First-principles data

crystal	space group	system	theory	remark	result
crystalline germanium (Fd-3m) with 3.4×10²⁰ cm⁻³ of antimony impurities occupying 0.781% of the lattice sites	-	periodic array of neutral dopants, at the undoped r2SCAN lattice, conduction band edge taken at L	DFT (r2SCAN)	the same calculation in HSE06 missed its lab check	spin–orbit coupling (SOC) correction to the optical mass for rigid-band filling of the pure host to the same electron density 0.0 %
rutile SnO$_{2}$	-	interstitial As atom, best-case growth conditions for incorporation, μ_As = 0 eV with the elemental standard state as zero	r2SCAN with HSE06 band edges + a hydrogenic model with r2SCAN's band mass	a lower state may be missing; not checked against measurements	formation energy at the VBM for charge state +2 -0.16 eV; formation energy at the VBM for charge state +1 2.59 eV; formation energy at the VBM for charge state 0 5.42 eV
amorphous phase of In-Ga-Zn-O with 2:1:3 cation stoichiometry	-	O atom (bonded to 1 In and 3 Zn; 3.06 Å from the defect) at interstitial H (charge -1; as a hydroxyl; nearest metals Zn at 2.3 Å, Zn at 2.4 Å, Zn at 2.5 Å, In at 2.5 Å and Zn at 2.7 Å)	DFT (r2SCAN)	such values missed their lab check; a learned potential made the glass; it may ionize in a larger cell; metals trap two of the electrons, and in HSE06 such forms are almost never as stable as charge +1; includes a lasting rearrangement of the glass; the sign means little, as η is near 1	nuclear quadrupole coupling constant C_Q of ¹⁷O 1.62 MHz; EFG asymmetry parameter η 0.96
W	Im-3m	step along [001] on the (110) surface, unreconstructed, one layer high, from the vicinal (310) surface with terraces 4.5 Å wide	DFT (PBEsol)	the same calculation in r2SCAN+rVV10 missed its lab check	step energy per repeat unit along the edge 902 meV; step line energy 285.6 meV/Å
antipolar orthorhombic Pbca HfO$_{2}$ with an uncompensated oxygen-vacancy concentration of 6.25% of O sites	-	Hf$_{32}$O$_{60}$ supercell, zero stress	DFT (r2SCAN)	not checked against measurements	pseudocubic short-axis length 5.000 Å; intermediate-length cell edge in the pseudocubic setting 5.022 Å; longest pseudocubic lattice parameter 5.236 Å
N on O's site with added H near the interface of amorphous Al2O3 on amorphous InGaZnO4	-	2.7 Å into the amorphous InGaZnO4 from interface 2	DFT (r2SCAN)	one site in one model; includes a wider rearrangement of the stack; an unsure charge correction; its depth differs with its charge; not checked against measurements	hydrogen binding energy (positive when bound, relative to the free atom) for a charge-conserving reaction at q = +3 4.21 eV; hydrogen binding energy (positive when bound, relative to the free atom) for a charge-conserving reaction at q = +2 3.65 eV; E$_{b}$(H) at E$_{F}$ = E$_{V}$ of a-InGaZnO$_{4}$ (vs. free H atom, E$_{b}$ > 0 means bound) 4.27 eV; E$_{bind}$ of H (isolated-atom reference, positive = stable against loss of the atom), E$_{F}$ at mid-gap of amorphous InGaZnO$_{4}$ 4.17 eV
pseudomorphic Ru on Rh(110)	-	-	r2SCAN+rVV10	-	pseudomorphic biaxial strain against an fcc (110) layer at unchanged atomic volume (positive if stretched) 0.5 %
Al$_{2}$Ca$_{3}$Si$_{2}$	Immm	crystal structure from r²SCAN, cell edges a, b, c in order of increasing length	HSE06 + Boltzmann transport with a constant mean free path	the same calculation in r2SCAN missed its lab check; a component's sign depends on the scattering that is assumed; so anisotropic that a polycrystal's value can lie far from the mean	initial slope dρ_H/dB of the ordinary Hall resistivity for B ∥ a at 295 K (negative if electron-like) 1.79 ×10⁻¹⁰ m³/C; low-field Hall coefficient R$_{0}$ for H ∥ b at T = 295 K 0.449 ×10⁻¹⁰ m³/C; ordinary weak-field Hall coefficient at 295 K with the field along the c axis (negative for electron-like carriers) 4.28 ×10⁻¹⁰ m³/C; ordinary ⟨R$_{H}$⟩ (295 K, B → 0, orientation average) 2.17 ×10⁻¹⁰ m³/C
gaseous B(NMe2)	-	name: (dimethylamido)boron	ωB97X-D3(BJ)	-	distance between B and N 1.373 Å
Ru(0001)-p(2×2)-O (θ = 1/4, hcp sites)	-	O atom (bonded to 3 Ru of the surface) of adsorbed atomic O, 0.99 nm⁻² coverage	PBEsol ΔSCF on r2SCAN+rVV10 geometries	not checked against measurements; a bond of the surface opens	O 1s BE shift from O with 2 bonded H neighbors in H$_{2}$O vapor (WF of the adsorbate-free surface added) -4.20 eV
gas-phase reaction ZrCl3(NHtBu) → ZrCl3 + NHtBu	-	-	PBE0-D3(BJ)	-	d(Zr-N) to the leaving ligand in the reactant 1.980 Å; overall Wiberg-Mayer bond order between the leaving ligand and the rest of the complex 1.17; reciprocal of the compliance constant of the bond that breaks 343 N/m; total Bader charge of the departing ligand in the reactant complex -0.46 e; D$_{e}$ to unrelaxed fragments 428 kJ/mol
the gas-phase reaction Rh(MeCp)(CO)2 + H2 → RhH(CO)2 + MeCpH	-	-	ωB97M(2)//PBE0-D3(BJ)	not checked against measurements; the saddle lies below the separated products; oxidative addition wasn't searched	apparent enthalpy barrier of the single step at 298 K, relative to infinitely separated reactants 166.0 kJ/mol
Σ51 (1 1 10)[1-10] symmetric tilt grain boundary in bcc Ta	-	-	PBEsol + Landauer transport	the same calculation in r2SCAN missed its lab check	RA product 0.544 fΩ m²; mean electron reflectance 49.7 %; Landauer–Büttiker conductance per unit area 0.9128 ×10¹⁵ S/m²
polar orthorhombic (Pca21) Hf0.5Zr0.5O2 with Gd on 12.5% of the cation sites and compensating vacancies on 3.12% of the O sites	-	(001) film at -2% biaxial strain, one quasi-random Hf14Zr14Gd4O62 cell, single domain, axis 1 the long one and 3 along the polarization as counted from fluorite	DFT (LDA)	not checked against measurements	clamped-film piezoelectric coefficient d$_{33}$,f along the film normal -1.02 pm/V
beta-Si$_{3}$N$_{4}$	-	C-vacancy pair (C$_\text{N}$–Vac$_\text{N}$), energetically preferred configuration in each charge state	hybrid DFT (HSE06)	the supercell may bias an open shell's anisotropy; not checked against measurements	minimum eigenvalue of the elastic dipole tensor P(q = -1), electron chemical potential at the VBM (positive for a defect that expands the host) -9.3 eV; intermediate principal double-force moment of the defect (elastic dipole, positive = expansive), charge -1, Fermi level at the top of the valence band 3.2 eV; elastic dipole tensor, max. principal value (q = -1, E$_{F}$ at VBM, > 0 for expansion) 9.3 eV
reaction SiCH3* + H* → CH4* + Si* on Si-terminated MnP-type RhSi(011) (axes b < a < c)	-	-	rev-vdW-DF2	-	r(C···Si) of the scissile bond in the transition structure 2.17 Å; C–H distance in the transition state, forming bond 1.45 Å; magnitude of the imaginary frequency at the transition state in the rigid-slab approximation 1116 cm⁻¹; q$_{ads}$(TS), net Bader charge 0.37 e; zero-point vibrational energy correction to the forward reaction barrier -0.06 eV
gas-phase oxidative addition Ir(C2H4)(acac) + H2O → IrH(C2H4)(acac)(OH)	-	acac: acetylacetonate	transition-state theory with Eckart tunneling on r2SCAN-D4//ωB97X-D3(BJ)	the same calculation in ωB97M-V missed its lab check on rates; overstated, as the saddle lies below the reactants; may be far slower at low pressure	log10 of the high-pressure-limit rate constant (cm³ molecule⁻¹ s⁻¹) at 100 °C -9.3; log10 of the high-pressure-limit rate constant (cm³ molecule⁻¹ s⁻¹) at 200 °C -9.2; log10 of the high-pressure-limit rate constant (cm³ molecule⁻¹ s⁻¹) at 300 °C -9.2; log10 of the high-pressure-limit rate constant (cm³ molecule⁻¹ s⁻¹) at 400 °C -9.2
4-layer stack of InSe in AbbA BccB CaaC AbbA stacking	-	registry given bottom first, anions in caps	rev-vdW-DF2	not checked against measurements	Δz between the facing atomic planes of layers 1 and 2 (bottom layer = 1) 3.010 Å; Δz between the facing atomic planes of layers 2 and 3 (bottom layer = 1) 3.006 Å; Δz between the facing atomic planes of layers 3 and 4 (bottom layer = 1) 3.011 Å
gas-phase ligand-exchange reaction In(CH$_{3}$)$_{3}$ + Zn(C$_{2}$H$_{5}$)$_{2}$ → In(C$_{2}$H$_{5}$)(CH$_{3}$)$_{2}$ + Zn(C$_{2}$H$_{5}$)(CH$_{3}$)	-	-	CCSD(T)//ωB97X-D3(BJ)	not checked against measurements	molar reaction enthalpy Δ$_{r}$H at T = 298 K -4.6 kJ/mol
gaseous Si(NMe2)(OMe)⁺	-	doublet, cation of: (dimethylamido)(methoxo)silicon	ωB97X-D3(BJ)	-	zero-point vibrational energy 3.451 eV
bare Pt(111) surface	-	reaction HfCpCl3 → Hf(C5H5)Cl2* + Cl* (HfCpCl3 = trichloro(cyclopentadienyl)hafnium), simulation cell cross-section 1.07 nm²	RPBE//r2SCAN+rVV10	not checked against measurements; its electronic state is in doubt	ΔE$_{rxn}$ (separated reactants → adsorbed products) 0.59 eV
free-standing ZrO$_{2}$ slab (parent phase: monoclinic P21/c, orientation: (-111), cation layers: 8)	-	adsorbate density 4 H$_{2}$O/44 Å² on each face	r2SCAN on r2SCAN+rVV10 geometries	not checked against measurements	relative energy (references: bulk monoclinic P21/c and free H$_{2}$O, 0 K) -73.1 meV per cation
low-density amorphous InGaZnO$_{4}$ (5.24 g/cm³)	-	O atom (bonded to 3 In; 2.73 Å from the defect) at interstitial H (charge -1; as H on metal; nearest metals Ga at 1.6 Å, Zn at 2.4 Å, Zn at 2.4 Å, Zn at 2.8 Å and In at 3.0 Å)	HSE06 on r2SCAN geometries	such values missed their lab check; a learned potential made the glass; usually not the lowest form at this charge	nuclear quadrupole coupling constant C_Q of ¹⁷O 2.74 MHz
amorphous indium gallium oxide with an atomic In:Ga ratio of 1:5	-	random atom, pristine	r2SCAN ΔSCF	not checked against measurements; a learned potential made the glass	Ga 2p core-level shift (CLS) averaged over 4 sites and referenced to the mean Ga binding energy in the defect-free film -0.03 eV; Ga 2p core-level binding energy shift relative to the Ga average in the defect-free film (minimum over 4 sites) -0.51 eV; Ga 2p core-level binding energy shift relative to the Ga average in the defect-free film (maximum over 4 sites) 0.30 eV; 1σ spread of the Ga 2p core-level binding-energy shift over 4 sites 0.35 eV; In 3d core-level shift (CLS) averaged over 4 sites and referenced to the mean In binding energy in the defect-free film 0.09 eV; In 3d core-level binding energy shift relative to the In average in the defect-free film (minimum over 4 sites) -0.38 eV